DFT results

CHGNet 0.3.0 (machine-learned potential) gives orthorhombic Hf3CO2 (Immm) ((001) biaxial strain, ε_∥ = +2%, ε_⊥ = 0) a lowest optical phonon frequency at Γ (imaginary shown as negative) of -177.8 1/cm.

rigid-ion Morse (force field) gives two-layer pseudowollastonite (CaSiO3) (C2/c) (+1.2% uniaxial strain along [001]) a total energy per atom referenced to zero strain of 0.379 meV atom⁻¹ and a stress along the uniaxial loading direction (positive for tension) of 0.810 GPa.

LDA gives trigonal Pb2Zn2S3Se (P3m1) a lowest optical phonon frequency at Γ (imaginary shown as negative) of -27.80 1/cm.

HSE06 gives Cu2ZnI4 (P-42m) a heat of formation of -0.61 eV per atom.